Calculated properties

CoU2O6 (space group P321) by r2SCAN+U → computed smallest direct gap 1.53 eV
Li3Lu3Sn2Ge (space group P-62m), spin-paired calculation by r2SCAN → ΔHf -0.67 eV per atom
InPaO4 (space group C2/c), gap: HSE06, wavelength: 589, thickness: 500 by an independent-particle absorption spectrum (r2SCAN+rVV10, shifted to HSE06's gap) → computed absorption onset relative to the band gap 0.09 eV, difference in optical absorption threshold between polarizations 0.11 eV, α(589 nm) 0.00 per μm, theoretical maximum solar cell efficiency for a film 500 nm thick 0.0 %, 589 nm refractive index 2.23, birefringence value (Δn) at λ = 589 nm 0.062
PrZn2 (space group Fd-3m) by PBE (remark: 4f levels left out) → computed band gap 0.00 eV
RbSbS2 (space group P-1) by PBE → mass per unit volume 3.50 g cm⁻³, ΔE vs. competing phases 15 meV/atom, E_coh per atom 3.13 eV per atom
Tb2BeS4 (space group Pm) by r2SCAN+rVV10 (remark: 4f levels left out) → computed band gap 2.52 eV
BaSrCrWO6 (space group F-43m) by r2SCAN → mass per unit volume 7.45 g cm⁻³, E_coh per atom 6.02 eV per atom, density of states at the Fermi energy 0.17 per eV per atom
CdSb6S8I4 (space group P-1) by r2SCAN+rVV10 → net spin moment 0.00 μB/atom
La2Ce2O7 (space group Fd-3m) by r2SCAN → mass per unit volume 6.36 g cm⁻³, ΔE vs. competing phases 15 meV/atom, E_coh per atom 6.93 eV per atom
WOCl2 (space group P4_2/mcm) by r2SCAN+U+rVV10 → ΔHf -1.38 eV per atom [expt.: WOCl2 (phase not stated): formation enthalpy = -648 kJ/mol (298 K)]
WTeS (space group R3m) by r2SCAN+D4 → computed band gap of the free-standing monolayer 1.32 eV
Li5PS (space group P4/mmm) by r2SCAN+rVV10 → mass per unit volume 1.65 g cm⁻³, ΔE vs. competing phases 48 meV/atom, E_coh per atom 3.16 eV per atom
Ca2CdP2 (space group Cmc2_1) by an optimally tuned hybrid (PBE-based) → optimally tuned αSR 22.6 %, WF spread Ω for the orbital used to tune the hybrid 3.16 Å²
CrRhAs (space group P-62m) by PBE → ΔHf -0.25 eV per atom
TlCuFe2Te4 (space group Fmm2) by r2SCAN+rVV10 → net spin moment 0.00 μB/atom
RbKMn2P2 (space group P4mm) by r2SCAN → mass per unit volume 3.43 g cm⁻³, ΔE vs. competing phases -2 meV/atom, E_coh per atom 3.15 eV per atom
HfAuGa (space group P-6m2) by r2SCAN → average volume per atom 18.1 A^3/atom
CaUIr2Ge6 (space group P4mm) by PBE → ΔHf -0.40 eV per atom
W3TeSe5 (space group C2/m) by r2SCAN+rVV10 → computed band gap 0.96 eV
AgBi(CO3)2 (space group R-3) by r2SCAN+rVV10 → ΔHf -1.26 eV per atom
KTl2Ag3S3 (space group R-3c), gap: HSE06, wavelength: 2000, thickness: 500 by an independent-particle absorption spectrum (r2SCAN+rVV10, shifted to HSE06's gap) → computed absorption onset relative to the band gap 0.10 eV, difference in optical absorption threshold between polarizations 0.17 eV, α(2000 nm) 0.00 per μm, theoretical maximum solar cell efficiency for a film 500 nm thick 29.7 %, 2000 nm refractive index 2.90, birefringence value (Δn) at λ = 2000 nm 0.206
KRa2IO6 (space group C2/m) by r2SCAN → mass per unit volume 7.07 g cm⁻³, ΔE vs. competing phases -61 meV/atom, E_coh per atom 4.10 eV per atom
KCoO2 (space group I-42d), ion: K, by: vacancy, directions: 1 by a learned potential (on structures that it relaxed and DFT didn't) → K vacancy migration barrier along the lowest-energy path (machine-learning potential) 0.21 eV
KAu3Po2 (space group P-3m1) by r2SCAN+rVV10 → computed band gap 0.78 eV